Calculated properties

Li2 Mg1 Mo6 Se8 (#1) by r2SCAN meta-GGA -> enthalpy of formation -0.9 eV per atom
KPbCl3 (Pnma) by r2SCAN+rVV10 -> enthalpy of formation -1.8 eV per atom